At the r²SCAN level, the (010) surface of TiW2Ge6 (C222) shows a surface energy σ of 1.30 J m-2. At the r²SCAN level, a (001)-oriented SnZnF4 surface (P-1, no. 2) shows a surface energy σ of 0.17 J m-2. According to r2SCAN+rVV10, a (11-20)-oriented BeCsBr3 surface (R3m, no. 160) has a surface energy σ of 0.18 J m-2. At the r²SCAN level, the (110) surface of ZnBe3Se4 (P-43m) shows a surface energy σ of 0.50 J m-2.